Calculated properties

Within r2SCAN, a H interstitial defect (Hᵢ) in tetragonal HfNi₂Ge₂ (I4/mmm) is found to have a H–host binding energy for a single guest atom of -0.64 eV, a change in cell volume induced by one extra hydrogen atom of 3.4 Å^3 and a net cell magnetic moment change ΔM for one added H atom of 0.00 μ_B.

Interstitial H in ErCu2Si2 (I4/mmm) was studied in r2SCAN (remark: 4f moments left out), where its H–host binding energy for a single guest atom equals -0.86 eV, its change in cell volume induced by one extra hydrogen atom equals 2.9 Å^3 and its net cell magnetic moment change ΔM for one added H atom equals 0.00 μ_B.

A H interstitial defect (Hᵢ) in orthorhombic ThAl₄ (Imma) was studied in BEEF-vdW, where its H–host binding energy for a single guest atom equals -0.16 eV, its change in cell volume induced by one extra hydrogen atom equals 1.5 Å^3 and its net cell magnetic moment change ΔM for one added H atom equals 0.00 μ_B.